Compound & Symmetry & Functional & Result \\
\hline
TlAcBi2O6 & R3 & r²SCAN & hole mass (in the ab plane) 4.4 m_e; hole mass (along c) 21 m_e \\
Ag3As11 & Cm & r2SCAN+rVV10 & hole mass (at 8° from c) 0.25 m_e; hole mass (at 8° from the normal to the bc plane) 0.61 m_e; hole mass (along b) 1.0 m_e \\
CoRaO$_{2}$Cl & Cmcm, #63 & r2SCAN+U & hole mass (along c) 2.4 m_e; hole mass (along a) 13 m_e \\
Sr3LaFe2Ta2O12 & P1 & r2SCAN+U & hole mass (at 6° from [111]) 7.3 m_e; hole mass (at 16° from [10−1]) 46 m_e \\
BiLi$_{2}$SbSe$_{4}$ & P2/m, #10 & r²SCAN & hole mass (normal to the bc plane) 0.55 m_e; hole mass (along c) 1.1 m_e; hole mass (along b) 1.2 m_e \\
ScPaTi2O8 & I-4 & r²SCAN & hole mass (in the ab plane) 1.8 m_e; hole mass (along c) 1.2 m_e \\
C$_{10}$H$_{12}$INO$_{6}$S & P1, #1 & r2SCAN+rVV10 & hole mass (at 19° from [11−1]) 12 m_e; hole mass (at 15° from [111]) 22 m_e \\
K2Ac2US6 & C2/m, monoclinic & r2SCAN+rVV10 & hole mass (along b) 5.2 m_e; hole mass (along a) 7.2 m_e \\
HfBaSeS$_{2}$ & P4/mmm, #123 & r2SCAN+rVV10 & hole mass (in the ab plane) 0.61 m_e; hole mass (along c) 2.5 m_e \\
platinum(IV) fluoride & P2$_{1}$2$_{1}$2$_{1}$, #19 & r²SCAN & hole mass (along a) 6.9 m_e; hole mass (along b) 11 m_e; hole mass (along c) 13 m_e \\
RbAgZn2Cl6 & C2/c & r2SCAN+rVV10 & hole mass (at 23° from c) 9.7 m_e; hole mass (along b) 12 m_e; hole mass (at 3° from [101]) 13 m_e \\
strontium molybdenum nitride (Sr$_{3}$MoN$_{4}$) & Pbca, #61 & r²SCAN & hole mass (along b) 5.1 m_e; hole mass (along c) 8.2 m_e; hole mass (along a) 9.3 m_e \\
La$_{2}$ONBr & C2/m, #12 & r²SCAN & hole mass (along b) 0.97 m_e; hole mass (along a) 3.2 m_e; hole mass (normal to the ab plane) 24 m_e \\
strontium tin fluoride (SrSnF$_{6}$) & R$\bar{3}$, #148 & r²SCAN & hole mass (in the ab plane) 17 m_e; hole mass (along c) 17 m_e \\
YScCF2 & P3m1 & r²SCAN & hole mass (in the ab plane) 1.5 m_e; hole mass (along c) 33 m_e \\
strontium iridium oxide (SrIrO$_{4}$) & C2/c, #15 & r²SCAN & hole mass (along b) 4.6 m_e; hole mass (at 12° from a) 4.6 m_e; hole mass (at 12° from the normal to the ab plane) 6.5 m_e \\